Simulation summary

Calculations on a Ca atom occupying a Ba lattice site (12-fold site) in BaGe$_3$ (I4/mmm, No. 139) (1 in every 8 substituted) with GGA-PBEsol yield a density of states N(E) averaged over approximately E$_F$ ± 0.4 eV of 0.408 states/eV per atom.

With HSE, we obtain for Zn$_4$Pd$_2$Pt$_3$ (P$\bar{3}$m1, No. 164) a density of states N(E) averaged over approximately E$_F$ ± 0.4 eV of 0.230 states/eV per atom.

Calculations on a neutral Ag vacancy (next to 3 Ag, 1 S and 2 Te) in Ag$_2$TeS (Cmc2$_1$, No. 36) (32-atom host supercell) with r²SCAN yield a density of states N(E) averaged over approximately E$_F$ ± 0.4 eV of 0.135 states/eV per atom.

Calculations on ScYCSe (P6$_3$mc, No. 186) with HSE12 yield a density of states N(E) averaged over approximately E$_F$ ± 0.4 eV of 0.010 states/eV per atom.

With HSE, we obtain for Ba$_2$Zn$_2$SiSn (P$\bar{6}$m2, No. 187) a density of states N(E) averaged over approximately E$_F$ ± 0.4 eV of 0.261 states/eV per atom.

Calculations on Ni$_3$Pt$_5$Co$_2$ (C2/m, No. 12) with r²SCAN yield a density of states N(E) averaged over approximately E$_F$ ± 0.4 eV of 0.890 states/eV per atom, a spin polarisation near the Fermi level of -58.64 % and a max. atomic spin moment m$_s$ of 2.164 μ_B.

With r²SCAN, we obtain for a Co atom occupying a Pt lattice site (next to 12 Pt) in CuPt$_7$ (Fm$\bar{3}$m, No. 225) (1 in every 28 substituted) a density of states N(E) averaged over approximately E$_F$ ± 0.4 eV of 1.047 states/eV per atom, a spin polarisation near the Fermi level of -3.70 % and a max. atomic spin moment m$_s$ of 2.284 μ_B.

With HSE12, we obtain for a neutral Zn-on-Al antisite (next to 6 Al and 6 Zn) in Zn2Al3 (P-3m1) (35-atom cell) a density of states N(E) averaged over approximately E$_F$ ± 0.4 eV of 0.310 states/eV per atom.